- Y4Sb2Te (I-42d): r2SCAN+rVV10 V_zz(Te) 8.75 ×10²¹ V/m², η_Q(Te) 0.00
- rhombohedral NpCaP2 (R-3m, no. 166): r2SCAN meta-GGA V_zz(Ca) -0.79 ×10²¹ V/m², η_Q(Ca) 0.00, absolute value of the nuclear quadrupole coupling constant of calcium 0.783 MHz, highest-frequency Ca NQR line 0.168 MHz, V_zz(P) -0.49 ×10²¹ V/m², η_Q(P) 0.00
- RhZn2Al6 (P-62m): r2SCAN meta-GGA V_zz(Rh) 5.21 ×10²¹ V/m², η_Q(Rh) 0.00, V_zz(Zn) 5.30 ×10²¹ V/m², η_Q(Zn) 0.00, absolute value of the nuclear quadrupole coupling constant of zinc 15.6 MHz, highest-frequency Zn NQR line 4.69 MHz
- trigonal GaPbTeO6 (P-31c, no. 163): r2SCAN meta-GGA V_zz(Pb) -6.71 ×10²¹ V/m², η_Q(Pb) 0.00, V_zz(Ga) 2.46 ×10²¹ V/m², η_Q(Ga) 0.00, absolute value of the nuclear quadrupole coupling constant of gallium 10.2 MHz, highest-frequency Ga NQR line 5.09 MHz
- trigonal Ag2TlNaTe2 (P-3m1, no. 164): r2SCAN+rVV10 V_zz(Na) 0.20 ×10²¹ V/m², η_Q(Na) 0.00, absolute value of the nuclear quadrupole coupling constant of sodium 0.512 MHz, highest-frequency Na NQR line 0.256 MHz, V_zz(Tl) 0.88 ×10²¹ V/m², η_Q(Tl) 0.00
- cubic SnLa3 (Pm-3m, no. 221): r2SCAN meta-GGA V_zz(La) 13.4 ×10²¹ V/m², η_Q(La) 0.00, absolute value of the nuclear quadrupole coupling constant of lanthanum 66.8 MHz, highest-frequency La NQR line 14.3 MHz, V_zz(Sn) 0.00 ×10²¹ V/m²
- orthorhombic MnVP2 (Pmc21, no. 26): r2SCAN meta-GGA V_zz(V) -2.95 ×10²¹ V/m², η_Q(V) 0.29, absolute value of the nuclear quadrupole coupling constant of vanadium 3.71 MHz, highest-frequency V NQR line 0.788 MHz, V_zz(Mn) -2.98 ×10²¹ V/m², η_Q(Mn) 0.50
- KThO(AsO4) (C2/c): r2SCAN meta-GGA V_zz(K) -3.59 ×10²¹ V/m², η_Q(K) 0.55, absolute value of the nuclear quadrupole coupling constant of potassium 5.23 MHz, highest-frequency K NQR line 2.74 MHz, V_zz(Th) -53.0 ×10²¹ V/m², η_Q(Th) 0.81
- Ra3Bi2MgO9 (P-3m1): r2SCAN meta-GGA V_zz(Bi) 8.88 ×10²¹ V/m², η_Q(Bi) 0.00, absolute value of the nuclear quadrupole coupling constant of bismuth 90.6 MHz, highest-frequency Bi NQR line 15.1 MHz, V_zz(Mg) -0.06 ×10²¹ V/m², η_Q(Mg) 0.00
- triclinic C6H5IN2O2 (P-1, no. 2): r2SCAN+rVV10 V_zz(I) 109 ×10²¹ V/m², η_Q(I) 0.12, absolute value of the nuclear quadrupole coupling constant of iodine 1805 MHz, highest-frequency I NQR line 540 MHz
- Mo3Ru (Pm-3n): r2SCAN meta-GGA V_zz(Mo) 4.50 ×10²¹ V/m², η_Q(Mo) 0.00, absolute value of the nuclear quadrupole coupling constant of molybdenum 2.39 MHz, highest-frequency Mo NQR line 0.717 MHz, V_zz(Ru) 0.00 ×10²¹ V/m²
- cubic InNi6La12 (Im-3, no. 204): r2SCAN meta-GGA V_zz(La) -5.77 ×10²¹ V/m², η_Q(La) 0.67, absolute value of the nuclear quadrupole coupling constant of lanthanum 28.8 MHz, highest-frequency La NQR line 5.87 MHz, V_zz(Ni) 6.91 ×10²¹ V/m², η_Q(Ni) 0.54
- hexagonal Sn2Ga3RhLa3 (P-62m, no. 189): r2SCAN meta-GGA V_zz(La) -4.52 ×10²¹ V/m², η_Q(La) 0.76, absolute value of the nuclear quadrupole coupling constant of lanthanum 22.5 MHz, highest-frequency La NQR line 4.53 MHz, V_zz(Rh) -0.12 ×10²¹ V/m², η_Q(Rh) 0.00
- BaSr(SO3)2 (C2/c): r2SCAN meta-GGA V_zz(Ba) 7.84 ×10²¹ V/m², η_Q(Ba) 0.81, absolute value of the nuclear quadrupole coupling constant of barium 44.8 MHz, highest-frequency Ba NQR line 24.7 MHz, V_zz(Sr) 3.30 ×10²¹ V/m², η_Q(Sr) 0.04
- triclinic SrMoP2O8 (P-1, no. 2): r2SCAN+U V_zz(Sr) 7.86 ×10²¹ V/m², η_Q(Sr) 0.11, absolute value of the nuclear quadrupole coupling constant of strontium 58.0 MHz, highest-frequency Sr NQR line 9.65 MHz, V_zz(Mo) 8.96 ×10²¹ V/m², η_Q(Mo) 0.35
- Sc2AgS (Cmcm): r2SCAN meta-GGA V_zz(Ag) -13.6 ×10²¹ V/m², η_Q(Ag) 0.24, V_zz(S) -2.20 ×10²¹ V/m², η_Q(S) 0.52, absolute value of the nuclear quadrupole coupling constant of sulfur 3.70 MHz, highest-frequency S NQR line 1.93 MHz
- Fr2Cu2TiS4 (P42/mcm): r2SCAN+rVV10 V_zz(Fr) -18.5 ×10²¹ V/m², η_Q(Fr) 0.34, V_zz(Cu) 1.93 ×10²¹ V/m², η_Q(Cu) 0.36, absolute value of the nuclear quadrupole coupling constant of copper 10.3 MHz, highest-frequency Cu NQR line 5.25 MHz
- B2P2N2Br4Cl6 (Cmce): r2SCAN+rVV10 V_zz(N) -5.44 ×10²¹ V/m², η_Q(N) 0.90, absolute value of the nuclear quadrupole coupling constant of nitrogen 2.69 MHz, highest-frequency N NQR line 2.62 MHz, V_zz(Br) 44.4 ×10²¹ V/m², η_Q(Br) 0.07
- Cs2TcICl5 (I4mm): r2SCAN+rVV10 V_zz(Cs) -2.04 ×10²¹ V/m², η_Q(Cs) 0.57, absolute value of the nuclear quadrupole coupling constant of cesium 0.169 MHz, highest-frequency Cs NQR line 0.035 MHz, V_zz(Tc) 1.00 ×10²¹ V/m², η_Q(Tc) 0.00
- cubic AgCu4Ca (F-43m, no. 216): r2SCAN meta-GGA V_zz(Ca) 0.00 ×10²¹ V/m², V_zz(Cu) -5.02 ×10²¹ V/m², η_Q(Cu) 0.00, absolute value of the nuclear quadrupole coupling constant of copper 26.7 MHz, highest-frequency Cu NQR line 13.3 MHz, V_zz(Ag) 0.00 ×10²¹ V/m²
- YSc5S6 (C2/m): r2SCAN meta-GGA V_zz(Y) -0.26 ×10²¹ V/m², η_Q(Y) 0.29
- Cr6NiIr5 (Immm): r2SCAN meta-GGA V_zz(Ni) -0.94 ×10²¹ V/m², η_Q(Ni) 0.91, absolute value of the nuclear quadrupole coupling constant of nickel 3.67 MHz, highest-frequency Ni NQR line 2.07 MHz
- tetragonal ZnPt4Sr2Sb3 (P-4m2, no. 115): r2SCAN meta-GGA V_zz(Sr) -0.17 ×10²¹ V/m², η_Q(Sr) 0.65, absolute value of the nuclear quadrupole coupling constant of strontium 1.24 MHz, highest-frequency Sr NQR line 0.200 MHz, V_zz(Zn) 3.13 ×10²¹ V/m², η_Q(Zn) 0.00
- C14 Laves phase Na2K: r2SCAN meta-GGA V_zz(K) -0.07 ×10²¹ V/m², η_Q(K) 0.00, absolute value of the nuclear quadrupole coupling constant of potassium 0.096 MHz, highest-frequency K NQR line 0.048 MHz
- orthorhombic AuLaSe2 (Pbcm, no. 57): r2SCAN+rVV10 V_zz(La) -5.12 ×10²¹ V/m², η_Q(La) 0.18, absolute value of the nuclear quadrupole coupling constant of lanthanum 25.5 MHz, highest-frequency La NQR line 5.44 MHz
- rhombohedral Ga2Zn17 (R-3m, no. 166): r2SCAN meta-GGA V_zz(Ga) -3.11 ×10²¹ V/m², η_Q(Ga) 0.00, absolute value of the nuclear quadrupole coupling constant of gallium 12.9 MHz, highest-frequency Ga NQR line 6.43 MHz
- rhombohedral Sc8Si3Te4Se (R-3m, no. 166): r2SCAN meta-GGA V_zz(Si) 0.28 ×10²¹ V/m², η_Q(Si) 0.49, V_zz(Se) -0.92 ×10²¹ V/m², η_Q(Se) 0.00
- rhombohedral Ti3CrGaSe8 (R3m, no. 160): r2SCAN meta-GGA V_zz(Ga) 1.94 ×10²¹ V/m², η_Q(Ga) 0.68, absolute value of the nuclear quadrupole coupling constant of gallium 8.02 MHz, highest-frequency Ga NQR line 4.31 MHz, V_zz(Cr) 0.90 ×10²¹ V/m², η_Q(Cr) 0.34
- tetragonal CuRhSrSi2 (I-4m2, no. 119): r2SCAN meta-GGA V_zz(Cu) 1.49 ×10²¹ V/m², η_Q(Cu) 0.00, absolute value of the nuclear quadrupole coupling constant of copper 7.92 MHz, highest-frequency Cu NQR line 3.96 MHz, V_zz(Si) 2.61 ×10²¹ V/m², η_Q(Si) 0.84
- InGa2CrS6 (C2/c): r2SCAN meta-GGA V_zz(In) -6.20 ×10²¹ V/m², η_Q(In) 0.03, absolute value of the nuclear quadrupole coupling constant of indium 116 MHz, highest-frequency In NQR line 19.3 MHz, V_zz(Ga) -3.07 ×10²¹ V/m², η_Q(Ga) 0.95
- rhombohedral U3CdRb2S8 (R3m, no. 160): r2SCAN+rVV10 V_zz(Cd) 3.90 ×10²¹ V/m², η_Q(Cd) 0.00
- monoclinic Pt5Rh5Mo2 (C2/m, no. 12): r2SCAN meta-GGA V_zz(Mo) 2.06 ×10²¹ V/m², η_Q(Mo) 0.38, absolute value of the nuclear quadrupole coupling constant of molybdenum 1.10 MHz, highest-frequency Mo NQR line 0.320 MHz